Simulation summary

Ga₂AlAs₃ (P3m1), ε_biax = +2.4% in the (0001) plane; DD-PBE0; calculated band gap Eg 0.84 eV
ZnIn₂SiN₄ (I4̄2m), constrained to the ZnIn₂GeN₄ lattice; SOGGA; calculated band gap Eg 0.72 eV
Li2SiF6 (P-31m); DD-RSH-CAM; calculated band gap Eg 16.21 eV
InP (Cmc21); MVS; calculated band gap Eg 1.97 eV [measured: InP (cubic (-43m), F-43m): band gap 1.35 eV]
CoPdNi₂ (R3m), +2.4% biaxial strain in (0001), no Poisson relaxation; HSE06; calculated band gap Eg 0.00 eV
Ga₃PSb₂ (P3m1), at a pressure of 0.5 GPa; mBEEF; calculated band gap Eg 0.00 eV
CrMoRu (Imma); HSE12s; calculated band gap Eg 0.00 eV
Hf2Ti2SSe7 (P3m1), -1% biaxial strain in the (0001) plane; rVV10; calculated band gap Eg 0.00 eV
ordered CaS₀.₂Se₀.₈ (Immm); GW (G₀W₀@r2SCAN) (remark: doubtful: differences from other cells or methods may come from unequal k-meshes, smearings or other settings); calculated band gap Eg 3.66 eV
RbMgRhCl₆ (P312); N12-SX; calculated band gap Eg 3.73 eV
SiSbH (R3m); r2SCANh; calculated band gap Eg 2.09 eV
ordered Hg₀.₅Zn₀.₅Se (Cm), at a pressure of 2 GPa; MN12-SX; calculated band gap Eg 0.92 eV
L12 Pt₃Ag (Pm3̄m), under uniaxial strain of +1% in the [110] direction; MN12-L; calculated band gap Eg 0.00 eV
ordered Ga₀.₇₅Al₀.₂₅As₀.₂₅Sb₀.₇₅ (Pmm2), +2.4% biaxial strain in (100), no Poisson relaxation; PBEsol; calculated band gap Eg 0.00 eV
Cu₂HgTiSSe₃ (Cm); HSE06; calculated band gap Eg 1.02 eV
Bi₂O₂Se (I4/mmm); HSE06; calculated band gap Eg 1.15 eV
ordered Cd₀.₇₅Hg₀.₂₅Se₀.₂₅Te₀.₇₅ (R3m); r2SCAN0; calculated band gap Eg 1.73 eV
CaY₂Cu₂Au (I4mm), constrained to the CaY₂Pt₂Au lattice; r2SCAN+D3(BJ)-ATM; calculated band gap Eg 0.00 eV
TaMo₅ (P2/m), under uniaxial strain of -1% in the [100] direction; r2SCAN; calculated band gap Eg 0.00 eV
ordered In₀.₆Ga₀.₄As (R3m), ε_biax = -1.5% in the (0001) plane; r2SCAN (remark: doubtful: the gap is so narrow that the bands may be crossed or inverted); calculated band gap Eg 0.09 eV
NbSbP2O10 (P4mm), +0.8% biaxial strain in the (001) plane; HSE06; calculated band gap Eg 3.13 eV
ordered Al₀.₂₅In₀.₇₅Se (Pm3̄m); r2SCAN; calculated band gap Eg 0.00 eV
Ba₃ZnO₄ (R3̄c); HSE06; calculated band gap Eg 3.50 eV
orthorhombic NaBF₄, at a pressure of 1.5 GPa; PBE0; calculated band gap Eg 11.32 eV
Sc₂TiIr₃ (P2/m); PBEsol+DMFT; calculated band gap Eg 0.00 eV
CaSc₂Pt₃ (P4/mmm); WC; calculated band gap Eg 0.00 eV
Ta₂VCo₂Mo (C2/m); WC; calculated band gap Eg 0.00 eV
Sn2PtSe6 (P-31m), +1.5% biaxial strain in the (0001) plane; LDA (VWN); calculated band gap Eg 0.64 eV
Ca₂SnTe₃ (Immm); PBEsol; calculated band gap Eg 1.14 eV
RbAu2PS4 (I222), on the lattice of RbAu2PSe4; HISS+SOC; calculated band gap Eg 2.97 eV
Ba3Sc2ZrO9 (P-3m1); HSE06; calculated band gap Eg 0.00 eV
ordered YAl₀.₅In₀.₅O₃ (Cm); N12-SX; calculated band gap Eg 4.64 eV